Formula  Case  Functional  Remark  Infrared intensity I⊥ (per cell, field perpendicular to the surface plane) [km/mol]
clean Si(100)-p(2×2) with buckled dimers  band of the Mo-O stretch of O bonded to Mo and Si (one mode per cell) at the reacting site after the step MoO2Cl2 → MoO2Cl* + Cl*, 1.2 nm² per periodic cell  rev-vdW-DF2  not checked against measurements; the product may have lower forms  0.5
hydroxylated α-cristobalite SiO2(101) (single silanols, 4.9 OH/nm²)  band of the antisymmetric C-H stretch of CH2 bonded to C and O (3 modes per cell) at the reacting site after the step O-H* + Hf(OEt)4 → O-Hf(OEt)3* + EtOH, 1.6 nm² per periodic cell  PBEsol  not checked against measurements; the product may have lower forms  3.9
amorphous Si3N4 with 4.3 NH2 and 4.3 NH per nm²  band of the antisymmetric Si-N stretch of N bonded to three Si (mixed with the skeletal bend at Si bonded to four N and Si; one mode per cell) at the reacting site after the step N-H* + SiMe3(NMe2) → N-SiMe3* + HNMe2, 1.2 nm² cell  rev-vdW-DF2  not checked against measurements; one small patch, and a learned potential made the glass; the product may have lower forms  210
(-111) facet of monoclinic HfO2 hydroxylated to 2.3 terminal and 2.3 bridging OH sites per nm²  band of the C-C stretch of CH bonded to two C and Hf (the lower in wavenumber of 2 such; 2 modes per cell) at the reacting site after the step O-H* + HfCp2Cl2 → O-Hf(C5H5)2Cl* + HCl, 1.3 nm² per periodic cell  PBEsol  not checked against measurements; the product may have lower forms  0.4